Computed values

Within PBEsol+DMFT, orthorhombic Co1 Hf1 Ni1 Zr1 (Amm2) (-2% (001) biaxial strain) is found to have a maximum long-time d-shell magnetic moment in the paramagnetic phase of 0.109 μB, a largest instantaneous d-shell magnetic moment of 1.425 μB and an effective mass enhancement of 1.118.